Calculated properties

* tetragonal MgBe$_3$O$_4$ [No. 121]: PBE+D3(BJ) calculated smallest direct gap 5.895 eV
* GeInSbSe$_4$, freestanding sheet, using the GeBiSbSe$_4$ cell parameters: LDA (VWN) (remark: doubtful: the gap is so narrow that the bands may be crossed or inverted) calculated smallest direct gap 0.462 eV
* monoclinic ordered ZnS$_{0.1}$Se$_{0.8}$Te$_{0.1}$ [No. 8], -3% (001) biaxial strain, out-of-plane dimension fixed: PBE0@PBE calculated smallest direct gap 2.815 eV
* trigonal ordered Ga$_{0.5}$Al$_{0.5}$N [No. 156], -1.5% strain along [1$\bar{1}$00], no Poisson relaxation: HSE06@PBE calculated smallest direct gap 4.263 eV